DFT results

SiTe2O8 [P2, monoclinic]
functional: DFT-HSE06
calculated minimum direct band gap: 3.24 eV
calculated electronic band gap Eg with SOC included: 3.25 eV
D_calc: 4.98 g cm⁻³
signed distance to the hull of all other phases (positive above): 8 meV atom⁻¹

KAl3SnP4 [R3m, rhombohedral]
functional: r2SCAN+rVV10
shear modulus μ: 38 GPa
Young's modulus (Y): 95 GPa